Simulation summary

At the DFT-LDA level, an isolated sheet of GePtS$_2$Se$_2$ in P2/m (2-layer) shows an E$_{vac}$ − E$_{VBM}$ of 5.9 eV. According to r2SCAN meta-GGA, the BiS$_2$(001) surface in C2/m (22.0 Å thick film) has an E$_{vac}$ − E$_{VBM}$ of 5.2 eV. According to PBE+D3(BJ), an isolated sheet of WSSe in Imm2 (2-layer) has an E$_{vac}$ − E$_{VBM}$ of 5.1 eV. According to PBE+rVV10L, an isolated sheet of ordered GaTe$_{0.5}$Se$_{0.5}$ in R3m (3-layer) (remark: doubtful) has an E$_{vac}$ − E$_{VBM}$ of 4.5 eV. At the HSE06 hybrid DFT level, the Si$_3$GeSn$_2$(100) surface in Imm2 (slab thickness 8.2 Å, H-passivated) shows an E$_{vac}$ − E$_{VBM}$ of 4.9 eV. At the DFT (PBEsol) level, the (100) surface of TiPtSiGe in Pmn21 (3.6 Å film) shows an E$_{vac}$ − E$_{VBM}$ of 4.1 eV. At the DFT-LDA level, the NaAgClBr(11$\bar{2}$0) surface in R3m (8.3 Å thick film) shows an E$_{vac}$ − E$_{VBM}$ of 6.0 eV. According to HSE06@PBE, the (100) surface of InGaP2 in Pmn21 (4.0 Å film) has an E$_{vac}$ − E$_{VBM}$ of 5.9 eV. At the vdW-DF level, the SnSi$_2$(100) surface in Imma (slab thickness 8.1 Å, H-passivated) shows an E$_{vac}$ − E$_{VBM}$ of 4.7 eV. According to PBEsol+SOC, a sheet of Pb5Ge3Se8 (remark: doubtful) has an E$_{vac}$ − E$_{VBM}$ of 4.3 eV. According to HSE03, the hexagonal-diamond Ge(10$\bar{1}$0) surface (slab thickness 13.8 Å, H-passivated) has an E$_{vac}$ − E$_{VBM}$ of 4.4 eV. According to HSE06 hybrid DFT, the (001) surface of ZnWO4 in P2/c (5.0 Å film) has an E$_{vac}$ − E$_{VBM}$ of 9.0 eV.